Compound & Space group & System & Functional & Remark & Result \\
\hline
a-InGaZnO (In:Ga:Zn = 1:3:6) & - & O atom (neighbours Ga at 1.82 Å (which has 4 O), Ga at 1.95 Å (5 O), In at 2.12 Å (6 O)), pristine structure from quench run 6, 1 eV line broadening, absolute energy scale set by the measured peak of ZnO & r²SCAN with a full core hole & such values missed their lab check; a learned potential made the glass & E$_{onset}$ (O K-edge, σ = 0.25 Mb) 532.47 eV; O K-edge XAS centroid (528–548 eV) 538.73 eV; 1st peak energy in O K-XANES (of 3 peaks) 534.9 eV; E$_{peak}$ (O K-edge XAS, 2nd of 3 peaks) 539.7 eV; position of the 3rd of 3 oxygen K-edge X-ray absorption peaks 543.6 eV \\
wurtzite zinc(II) oxide & P6$_{3}$mc, hexagonal & substitutional Ru on the Zn site, spin-polarized, total moment 0 μB at charge state +2 and 1 μB at charge state +1, not the lowest-energy structure but a metastable one at charge state +1 & r²SCAN & this method missed its lab check & transition level ε(+/2+) measured from the VBM 0.99 eV; transition level ε(+/2+) measured down from the CBM 0.27 eV \\
BaF$_{2}$(s) & Fm-3m & etch reaction BaF2(s) + NH3(g) → BaF2(NH3)(g) & HSE06-D3(BJ)//r²SCAN+rVV10 & only r2SCAN+rVV10 has a lab check's verdict & total reaction energy per atom removed 3.34 eV \\
the reaction HI* → H* + I* on Ni-terminated δ-Ni2Si(100) (axes b < a < c) precovered with 6.7 I per nm² & - & 1.05 nm² cell & harmonic transition-state theory on r²SCAN+rVV10//rev-vdW-DF2 & the same calculation in rev-vdW-DF2 missed its lab check on clean surfaces' barriers; the barrier may be too high, as the path starts above the reactants' lowest state; any barrier to entering the layer is left out; the saddle is mainly another motion than the bond's breaking & log10(reaction probability per collision from the gas) at 300 °C, site blocking by the layer ignored -0.2 \\
low quartz (silicon dioxide) & - & substitutional Sn on the Si site adjacent to Li at an interstitial site, charge 0, spin 1/2, about C1 symmetry, nucleus: O with 1 Si at 1.59 Å and 1 Sn at 1.97 Å, 1.97 Å from the atom with the most spin & HSE & - & p-projected spin magnetization within the atom's PAW sphere 0.108 electrons \\
an extra Zn atom in amorphous Ga2O3 & - & Fermi level at mid-gap & PBEsol on r²SCAN geometries & not checked against measurements; a learned potential made the glass & energetically favoured charge state 2 e \\
gas-phase protolytic ligand exchange between VCl$_{4}$ and HN(CH$_{3}$)$_{2}$ forming V(N(CH$_{3}$)$_{2}$)Cl$_{3}$ and HCl & - & - & PBE0-D3(BJ)//ωB97X-D3(BJ) & the same calculation in ωB97M-V missed its lab check on activation energies & enthalpy of activation at 298 K (doublet pathway, from separated reactants) 11.9 kJ mol⁻¹ \\
clean copper (100) surface & - & ordered monolayer of the alcohol C12H26O (R-OH → RO* + ½ H2, R = dodecyl), molecular coverage 3.94 nm⁻², 1 per periodic cell & rev-vdW-DF2 & this kind of calculation missed its lab check; such tilts were far too large & tail tilt angle θ from the surface normal 48 ° \\
titanium mononitride & Fm-3m, cubic & substitutional Y on the Ti site, element-rich limits at μ$_{i}$ = μ$_{i}$(pure element) or where a vacancy formation energy reaches zero, other compounds neglected & PBEsol on r²SCAN geometries & not checked against measurements & Y impurity formation energy in the Ti-rich limit, referenced to bulk Y 0.58 eV; Y impurity formation energy in the N-rich limit, referenced to bulk Y -1.96 eV \\
clean rhodium (111) surface & - & ordered monolayer of the phosphonic acid C7H9O3P (R-PO(OH)2 → RPO3H* + ½ H2, R = benzyl), molecular coverage 4.02 nm⁻², 2 per periodic cell & BEEF-vdW on rev-vdW-DF2 geometries & not checked against measurements & reaction energy per molecule relative to the uncoated surface and gas-phase molecules (negative = favorable) -1.19 eV; work function Φ of the uncoated substrate 5.36 eV \\
scandium trialuminide & Pm-3m, cubic & Os solute, element-rich limits at μ$_{i}$ = μ$_{i}$(pure element) or where a vacancy formation energy reaches zero, other compounds neglected & RPBE on r²SCAN geometries & the same calculation in r2SCAN missed its lab check & Q (V_Al mechanism, equilibrium, Al-rich, from the most stable site) 3.45 eV; activation energy for Al-vacancy-mediated diffusion at equilibrium under Sc-rich conditions, referenced to the most stable site 2.87 eV \\
diamond (space group Fd-3m) doped with 1.56 at.% substitutional indium on carbon sites (2.8×10²¹ atoms/cm³) & - & periodic charge-neutral doping, pristine r2SCAN lattice constants, SOC not included & r²SCAN & not checked against measurements; the valence band edge is ill-defined & computed E − E$_{VBM}$ of the second-lowest majority-spin impurity band in the gap, band average 0.67 eV; computed lower band edge of the next-to-lowest majority-spin impurity band in the gap, above E$_{V}$ 0.49 eV; computed top of the second-lowest in-gap impurity band (majority spin) vs. VBM 0.99 eV; filling of the second-lowest majority-spin impurity band in the gap 99 %; fraction on the indium atom of the second-lowest majority-spin impurity band in the gap 24 %; fraction of the second-lowest majority-spin in-gap impurity band localized on the neighbors of In 34 % \\